Zr2TiSiO8 (C222) was studied in PET-OMAD-S (machine-learned potential) (remark: without LO-TO splitting), where its highest Γ-point phonon frequency equals 856 cm⁻¹.
CdAlNO (#26) was studied in DFT-r2SCAN (remark: without LO-TO splitting), where its highest Γ-point phonon frequency equals 741 cm⁻¹.
Within DFT-r2SCAN, ordered Mg0.4Cd0.6S (#166) ((10-10) in-plane biaxial strain of -2%) (remark: without LO-TO splitting) is found to have a highest Γ-point phonon frequency of 373 cm⁻¹.
CsRbLi2ZrSe4 (#3) was studied in DFT-r2SCAN (remark: without LO-TO splitting), where its highest Γ-point phonon frequency equals 403 cm⁻¹.
Within r2SCAN+D3(BJ), InBrI2 (#2) (remark: without LO-TO splitting) is found to have a highest Γ-point phonon frequency of 223 cm⁻¹.
Within DFT-PBEsol, Ti3Au (#123) (in the Ti3Cu lattice) (remark: without LO-TO splitting) is found to have a highest Γ-point phonon frequency of 329 cm⁻¹.
Within DFT-PBEsol, ordered ZnGa0.5Al0.5 (#12) (at a pressure of 12 GPa) (remark: without LO-TO splitting) is found to have a highest Γ-point phonon frequency of 320 cm⁻¹.
Within SG4, FrScTe2 (#194) (remark: without LO-TO splitting) is found to have a highest Γ-point phonon frequency of 242 cm⁻¹.
Within DFT-PBEsol, Ba3SrTa2O9 (#164) ((10-10) in-plane biaxial strain of +1.2%) (remark: without LO-TO splitting) is found to have a highest Γ-point phonon frequency of 819 cm⁻¹.
Ta2Nb2AsN3 (#25) ((001) in-plane biaxial strain of +0.8%) was studied in DFT-r2SCAN (remark: without LO-TO splitting), where its highest Γ-point phonon frequency equals 545 cm⁻¹.
Within DFT-PBEsol, PdIn2 (#140) ((100) in-plane biaxial strain of -0.8%) (remark: without LO-TO splitting) is found to have a highest Γ-point phonon frequency of 215 cm⁻¹.
Na2BiInS4 (P2/m) (on the lattice of Na2BiInSe4) was studied in SevenNet-0 (machine-learned potential) (remark: without LO-TO splitting), where its highest Γ-point phonon frequency equals 236 cm⁻¹.